Calculated properties

Within GGA-PBEsol, the band of the rock of GeH3 bonded to Si (mixed with the rock of GeH3 bonded to Ge; motion of the slab's own bonds; 2 modes per cell) at the reacting site after the step Ge2H6(g) → GeH3* + GeH3* (at neighbouring atoms of two dimers in one row (bare Si and bare Ge)) on otherwise H-covered Si(001)-2×1 (2.4 nm² cell) (remark: not checked against measurements; the product may have lower forms) is found to have an out-of-plane IR intensity per cell of 0.7 km/mol.

The band of the O-H stretch of weakly hydrogen-bonded OH bonded to Si (2 modes per cell) at the reacting site after the step O-H* + Si(nPr)(OMe)3 → O-Si(nPr)(OMe)2* + MeOH on (101) surface of α-cristobalite SiO2 with 4.9 Q³ silanols/nm² (lateral cell size 1.6 nm²) was studied in rev-vdW-DF2 (remark: not checked against measurements; the product may have lower forms), where its out-of-plane IR intensity per cell equals 8.1 km/mol.